Computed values

HSE06+BSE run on CsCdInBr2Cl4 (space group C2), on the lattice of CsZnInBr2Cl4 finished: binding energy of the lowest direct exciton = 1.270 eV, energy of the lowest bright exciton = 3.613 eV, refractive index at 589 nm with excitons = 1.910
LDA run on As1 Bi1 Ca1 O6 (space group P312) (remark: without LO-TO splitting) finished: highest zone-center phonon frequency = 658 cm⁻¹